Computed values

Task: estimate the r2SCAN + spin-orbit coupling result for Sc4CoZn3 (space group P4/mmm).
Answer: m_orb(Co) for M ∥ c 0.044 μ_B and orbital moment μL of Co for spins parallel to the a axis 0.047 μ_B

Q: What does r2SCAN give for SrCa2LaPd (space group P4/mmm)?
A: The calculated energy band gap is 0.00 eV.

Task: estimate the r2SCAN result for orthorhombic Co4Ir5 (space group Immm).
Answer: bulk elastic modulus 282 GPa

Task: estimate the r2SCAN result for orthorhombic Nb12InSn3 (space group Pmmm).
Answer: average Bader volume per Nb atom 17.6 Å³, average Bader volume per In atom 20.8 Å³ and average Bader volume per Sn atom 22.3 Å³

Q: What does r2SCAN give for tetragonal Y2TiPt9 (space group P4/mmm)?
A: The ΔEf is -1.02 eV/atom.

Q: What does r2SCAN give for Ta2CoRhSn2 (space group Pm)?
A: The ΔEf is -0.37 eV/atom.

Q: What does r2SCAN give for Ca3Pd4In2 (space group C2/m)?
A: The number of 4d electrons per palladium atom in filled states is 9.5, the centroid of the occupied Pd 4d PDOS (EF = 0) is -2.94 eV, the number of 5s electrons per indium atom in filled states is 1.4, the centroid of the occupied In 5s PDOS (EF = 0) is -5.77 eV, the number of 5p electrons per indium atom in filled states is 2.5 and the centroid of the occupied In 5p PDOS (EF = 0) is -2.44 eV.

Q: What does HSE06 give for CaGeF (space group R-3m)?
A: The calculated energy band gap is 1.79 eV.

Task: estimate the r2SCAN result for tetragonal Sc5AuZn4 (space group P4/mmm).
Answer: nearest-neighbour Sc–Zn distance 2.86 Å and nearest-neighbour Sc–Au distance 2.91 Å

Task: estimate the r2SCAN result for Na2BeCl4 (space group Pnma).
Answer: conduction-band effective mass 0.46 m0

Q: What does r2SCAN give for triclinic Ba2Cu3F12 (space group P-1)?
A: The elastic constant C44 is 35.9 GPa, the elastic constant C55 is 35.6 GPa, the elastic constant C66 is 31.1 GPa, the elastic constant C14 is -4.5 GPa, the elastic constant C15 is 5.0 GPa and the elastic constant C16 is 8.3 GPa.

Q: What does r2SCAN give for tetragonal Pt2AgB2 (space group I4/mmm)?
A: The bulk elastic modulus is 164 GPa.

Q: What does r2SCAN+rVV10 give for C4H10N4S2 (space group P21/c)?
A: The number of 2p electrons per carbon atom in filled states is 2.5, the mean energy of the filled carbon 2p states measured from the valence band edge is -4.85 eV, the number of 1s electrons per hydrogen atom in filled states is 0.6, the mean energy of the filled hydrogen 1s states measured from the valence band edge is -6.91 eV, the number of 2p electrons per nitrogen atom in filled states is 3.8 and the mean energy of the filled nitrogen 2p states measured from the valence band edge is -5.48 eV.

Task: estimate the r2SCAN result for monoclinic GdWN3 (space group P21/m).
Answer: nearest-neighbour W–N distance 1.79 Å and nearest-neighbour Gd–N distance 2.31 Å

Q: What does r2SCAN give for hexagonal Pd6InSb2 (space group P-62m)?
A: The Sb quadrupolar coupling constant CQ (absolute value) is 230 MHz and the highest pure quadrupole resonance frequency of antimony is 69.1 MHz.

Task: estimate the r2SCAN result for orthorhombic La3Ti2TaO11 (space group Pmc21).
Answer: average Bader volume per La atom 18.0 Å³, average Bader volume per Ti atom 6.9 Å³, average Bader volume per Ta atom 9.0 Å³ and average Bader volume per O atom 13.2 Å³

Q: What does r2SCAN give for Ca3ZnSi2 (space group Pnma)?
A: The number of 3d electrons per zinc atom in filled states is 10, the centroid of the occupied Zn 3d PDOS (EF = 0) is -7.69 eV, the number of 3p electrons per silicon atom in filled states is 4.3 and the centroid of the occupied Si 3p PDOS (EF = 0) is -1.74 eV.

Q: What does r2SCAN give for monoclinic Ti8FeCo2 (space group C2/m)?
A: The average Bader volume per Ti atom is 12.4 Å³, the average Bader volume per Fe atom is 24.2 Å³ and the average Bader volume per Co atom is 20.9 Å³.

Q: What does r2SCAN+U shifted to the HSE06 gap give for Cs2NiAtO6 (space group C2/m)?
A: The optical absorption edge at 1 μm⁻¹ (direct transitions only) is 3.20 eV, the calculated offset of the absorption onset above the band gap is 0.44 eV, the optical absorption edge at 10 μm⁻¹ (direct transitions only) is 3.64 eV, the direct absorption coefficient at 589 nm is 0.00 per μm and the ideal solar cell efficiency for a 0.5 μm thick absorber with direct absorption only is 3.0 %.

Q: What does r2SCAN give for BaMg2Au4Zn (space group R-3m)?
A: The density of states at the Fermi level is 0.40 per eV per atom.

Q: What does r2SCAN shifted to the HSE06 gap + spin-orbit coupling give for monoclinic RbPb3Br7 (space group C2/m)?
A: The refractive index in the long-wavelength limit is 2.27, the electronic contribution to the dielectric constant is 5.13, the real refractive index (589 nm) is 2.45, the optical birefringence (λ → ∞) is 0.163, the Δn(589 nm) is 0.248 and the constringence is 7.3.

Task: estimate the r2SCAN result for Hf3ZrZn2 (space group P4/mmm).
Answer: Zn quadrupolar coupling constant CQ (absolute value) 2.83 MHz and highest pure quadrupole resonance frequency of zinc 0.848 MHz

Q: What does r2SCAN give for hexagonal ScPdGe (space group P-6m2)?
A: The EFG tensor eigenvalue Vzz for Sc is -0.16 ×10²¹ V/m², the Sc-site field-gradient asymmetry parameter is 0.00, the Sc quadrupolar coupling constant CQ (absolute value) is 0.831 MHz, the highest pure quadrupole resonance frequency of scandium is 0.178 MHz, the EFG tensor eigenvalue Vzz for Pd is 11.7 ×10²¹ V/m² and the Pd-site field-gradient asymmetry parameter is 0.00.

Q: What does r2SCAN give for rhombohedral Ca4Pd3 (space group R-3m)?
A: The mean imaginary dielectric constant ε₂ due to interband transitions at wavelengths of 800 to 2500 nm is 38.